Computed values

1. triclinic niobium trisulfide, P_S, site multiplicity 2, Wyckoff letter i, coordinates 0.04, 0.13, 0.84: DD-RSH-CAM trap level Et − Ev (+/0) 0.47 eV, trap depth Ec − Et (+/0) 0.63 eV, trap level Et − Ev (0/-) 0.92 eV, trap depth Ec − Et (0/-) 0.18 eV
2. rhombohedral ordered Ga0.8Al0.2Sb (#160), neutral Vac_Ga, 3a position, fractional coordinates 0, 0, 0.6, gallium-rich environment: r²SCAN+rVV10 ΔEf without atomic relaxation 2.93 eV
3. monoclinic Sn2KBr6 (#12): r²SCAN+rVV10 Fermi-level density of states g(EF) in the presence of SOC 0.13 per eV per atom
4. monoclinic gallium oxide, Cd_Ga, 4i site, fractional coordinates 0.34, 0, 0.19, growth regime where this defect forms most readily: r²SCAN with HSE06 band edges defect formation energy ΔHD,q (q = -1, EF = EV) 3.85 eV
5. Ge0.375Sn0.625S (#62), random alloy: hybrid DFT (HSE06) theoretical energy gap including spin-orbit interaction 1.39 eV, theoretical direct band gap 1.78 eV, theoretical bowing constant of the band gap 0.23 eV
6. tetragonal PdZr2Sb3 (100) (#115), half a plane of ZrSb2 termination above ZrPdSb: DFT (r2SCAN) specific surface energy 1.3 J/m²
7. monoclinic IGZO (#10), Al_Ga–N_O, atomically ordered alloy: hybrid DFT (HSE06) (remark: Al_Ga–N_O(+4) has rearranged away from the named sites; Al_Ga–N_O(+4) may not be converged; N_O(+4) may not be converged) binding energy of the complex (Al_Ga× + N_O•••• → (Al_Ga–N_O)••••, energy cost of separating the pair) 0.01 eV
8. monoclinic CoSeO3·H2O (#14): r²SCAN+U+rVV10 closest H–O contact distance 0.98 Å, closest Se–O contact distance 1.67 Å, closest Co–O contact distance 2.04 Å
9. triclinic Y2BaSi2O7F2 (010) (#2), F termination above O, from the bulk band edges: hybrid DFT (HSE06) electron affinity (EA) 0.4 eV
10. monoclinic Sn2Zn2As3N (#5), Sb_Sn: r²SCAN with HSE06 band edges trap level Et − Ev (+/0) 0.28 eV, trap depth Ec − Et (+/0) 0.00 eV
11. monoclinic GeSiS3 (#14): r²SCAN+rVV10 with HSE06 band edges p-type Fermi-level pinning energy relative to the valence band maximum 0.46 eV, n-type pinning energy below the conduction band minimum 1.04 eV
12. Sr2HfGeO6 (P4/mmm), (100) surface, ending in HfGeO4 over Sr2O2, from the bulk band edges: DFT (r2SCAN) ionization potential 6.4 eV